DFT results

1. ZrTaVMoS8 [Pmm2]: r2SCAN+D3(BJ) (remark: doubtful) magnetic moment 0.1 μB per atom
2. RbVOI4 [C2/m]: HSE06+D3(BJ) magnetic moment 0.2 μB per atom
3. CrS [P63/mmc]: PBEsol (remark: not the ground state) magnetic moment 1.2 μB per atom
4. TaNb5Co4Ni2 [Imm2]: r2SCAN magnetic moment 0.4 μB per atom
5. YCrPt6 [P4/mmm]: N12 magnetic moment 0.3 μB per atom
6. W2VS4Se2 [P3m1], magnetic ordering: ferromagnetic: LDA magnetic moment 0.1 μB per atom
7. MnAgGa2 [P4/mmm]: MS-B86bl magnetic moment 0.6 μB per atom
8. HfVPb3S10 [P3m1]: rev-vdW-DF2 magnetic moment 0.0 μB per atom